Calculations on tetragonal Fe₁₆Ti₇O₃₂ (space group P4̄) with r²SCAN+U yield a maximum atomic magnetic moment μ_max of 3.79 μ_B, a saturation magnetisation μ_0M_s of 0.00 T and a ferromagnetic stabilization energy relative to the lowest competing magnetic order of -30 meV per magnetic atom.
With r2SCAN meta-GGA, we obtain for orthorhombic TiMo₄Ga₂ (space group Pmm2) an energy above the lowest-energy combination of other phases of 20 meV per atom, an E_coh per atom of 4.96 eV/atom and a N(E_F) of 0.45 per eV per atom.
With r2SCAN meta-GGA, we obtain for rhombohedral Zn₃Mo₂N₄ (space group R3m) a volumetric mass density of 7.47 g/cc, an energy above the lowest-energy combination of other phases of 81 meV per atom and an E_coh per atom of 4.18 eV/atom.
With r²SCAN+D4, we obtain for cubic Li₂CdGe (space group Fm3̄m) a volumetric mass density of 5.15 g/cc, an energy above the lowest-energy combination of other phases of 69 meV per atom and a N(E_F) of 0.31 per eV per atom.
Calculations on orthorhombic Cr₂IrSe₅ (space group Pnma) with r²SCAN+rVV10 yield a volume of 19.6 Å³/atom.
Calculations on monoclinic Sr₄Ni₂O₇ (space group P2₁/c) with PBEsol+DMFT at 600 K yield a share of the density of states projected onto magnetic ions at the poorer edge of that gap of 62 %.
Calculations on orthorhombic ThVO₄ (space group Cmc2₁) with HSE06 hybrid DFT yield a theoretical minimum direct band gap of 2.64 eV, a volumetric mass density of 8.05 g/cc and an energy above the lowest-energy combination of other phases of 70 meV per atom.
With r²SCAN+rVV10, we obtain for triclinic Sc₂SnSe₅ (space group P1̄) a volumetric mass density of 5.02 g/cc, an energy above the lowest-energy combination of other phases of 22 meV per atom and an E_coh per atom of 4.55 eV/atom.
Calculations on MoGaAs (space group Fdd2) with r2SCAN meta-GGA yield a volumetric mass density of 8.53 g/cc, an energy above the lowest-energy combination of other phases of 257 meV per atom, an E_coh per atom of 3.87 eV/atom and a N(E_F) of 0.11 per eV per atom.
Calculations on orthorhombic Ti₂RhCu₂Ge₂Si₂ (space group P2₁2₁2₁) with r2SCAN meta-GGA yield a formation energy of -0.37 eV/atom.
With r²SCAN+U, we obtain for orthorhombic NaCrTiO₄ (space group Pnma) a volume of 10.2 Å³/atom.
Calculations on the (100) facet of tetragonal K₂HgTe₂ (space group I4̄2d) with r²SCAN+rVV10 yield a γ_surf of 0.33 J/m².